At the r2SCAN+rVV10 level, the reaction B-O + CH3OH → B-OCH3 + H-O of one molecule with one B-O bond in borophosphosilicate glass with three B and two P to 14 Si (modelled as Si28B6P4O75) (at one 1.35 Å bond picked for a low product, with the attacked B bonded to 3 O, and the leaving O to 1 B and 1 Si at an angle of 155° to the bond, with the molecule beside it, before it reacts) (remark: the glass is a bond-switching model) shows an atoms-in-molecules (AIM) charge on the B undergoing attack of 2.46 e, a net Bader charge on the departing O of -1.63 e, a q_Bader(O of the molecule) of -1.32 e and an AIM charge on the hydrogen atom being transferred of 0.69 e.
At the r2SCAN+rVV10 level, the reaction B-O + HCl → B-Cl + H-O of one molecule with one B-O bond in BSG dielectric containing four boron atoms per 15 silicon atoms (represented by Si30B8O72) (at one 1.36 Å bond picked for a low transition state, with the attacked B bonded to 3 O, and the leaving O to 1 B and 1 Si at an angle of 138° to the bond, before the molecule comes) (remark: the glass is a bond-switching model) shows an atoms-in-molecules (AIM) charge on the B undergoing attack of 2.44 e and a net Bader charge on the departing O of -1.62 e.
According to r2SCAN+rVV10, the reaction B-N + HCl → B-Cl + H-N of one molecule with one B-N bond in amorphous sp²-bonded BN (at one 1.44 Å bond picked for a low transition state, with the attacked B bonded to 3 N, and the leaving N to 3 B at angles of 106° and 112° to the bond, at the transition state) (remark: the glass is a bond-switching model; the highest of 2 saddles) has an atoms-in-molecules (AIM) charge on the B undergoing attack of 2.26 e, a net Bader charge on the departing N of -2.15 e, a q_Bader(Cl of the molecule) of -0.59 e and an AIM charge on the hydrogen atom being transferred of 0.44 e.